Calculated properties

| Formula | Case | Functional | Remark | ¹⁷O quadrupole coupling C_Q (eQV_zz/h) [MHz] | Quadrupolar asymmetry |
|---|---|---|---|---|---|
| amorphous form of In2O3 | O atom (bonded to 3 In; 2.89 Å from the defect) at an O vacancy holding one H (charge +1; as H on metal; the missing O was bonded to 3 In; nearest metals In at 2.2 Å, In at 2.2 Å, In at 2.3 Å, In at 3.8 Å and In at 3.8 Å) | DFT-r2SCAN | such values missed their lab check; a learned potential made the glass | 5.62 | 0.29 |